Simulation summary

PBE+D3(BJ) gives Cd substituting for Bi in demicheleite-(Br) (BiSBr) [Pnma] (1 in 8) a substitutional energy of 1.4 eV.
PBEsol gives a neutral Zn vacancy in MnZn [Pm-3m] (32-atom cell, Zn-rich) a ΔEf of 1.8 eV.
LDA gives the point defect Sc_Ti (site 1 of 2) in ordered TiSi0.75Ge0.25 [No. 65] (doped with 12.5% scandium) an a-axis lattice constant of 7.317 Å, a b of 8.342 Å, a c lattice constant of 3.769 Å, an average distance from the dopant site to its 12 nearest neighbors of 2.778 Å and a relative change in mean atomic volume of 1.844 %.
PBEsol predicts that AlBP2 [No. 115] has an atomic volume of 16 Å3/atom.